DFT results

Zn₅MgO₆ (P3̄m1), under uniaxial strain of +0.5% in the [0001] direction by hybrid DFT (HSE06) => computed smallest direct gap 3.118 eV
Y2Au2In (Cmmm) by PET-MAD-S 1.6 (machine-learned potential) => bulk modulus 77 GPa
Zr4Al5B3 (P-6m2) by DFT (r2SCAN) (remark: doubtful: the cell and its end members may not have kept one structure) => energy of mixing from ZrB2 and ZrAl2 in the P6/mmm structure 272.1 meV/atom
Ag3VS3Se (R3m) by DFT (PBEsol) => volume 26 Å³ per atom